trigonal BaPb2Te3 [No. 164] was studied in PET-OMAD-S (machine-learned potential) (remark: without LO-TO splitting), where its highest zone-center phonon equals 120 cm-1.

monoclinic Zr2Ta2C3 [No. 12] (pressurized to 1.5 GPa) was studied in SevenNet-0 (machine-learned potential), where its volume equals 13.6 Å³/atom.